GGA-PBEsol predicts that TiHfY₂C₈ in Pmmm (superlattice with 2/2 periodicity) has a mean separation ⟨d⟩ between titanium and its 12 closest neighbors of 2.330 Å.

PBE+D4 predicts that InAgCu₂ in P4/mmm has a cell volume per atom of 15 A^3/atom.